First-principles data

InGaZnO4 (amorphous, low density, 5.24 g/cm³), In atom (neighbours O at 2.05, 2.07, 2.08, 2.10 and 2.30 Å; nearest metal In at 3.39 Å; 5.14 Å from the defect) at an O vacancy (charge +1; the missing O was bonded to 2 In and 1 Ga; nearest metals In at 1.9 Å, In at 2.0 Å, Ga at 2.1 Å, Ga at 2.9 Å and In at 3.5 Å) by LAK on r2SCAN geometries (remark: not checked against measurements; a learned potential made the glass; the isotropic part lacks core polarization; this form is never the stable one in HSE06) => isotropic hyperfine constant A_iso of ¹¹⁵In 64.0 MHz, ¹¹⁵In HFCC (smallest-magnitude principal component) 60.1 MHz, principal value of A(¹¹⁵In) with the second-largest magnitude 60.6 MHz, ¹¹⁵In hyperfine coupling tensor principal component (largest in magnitude) 71.3 MHz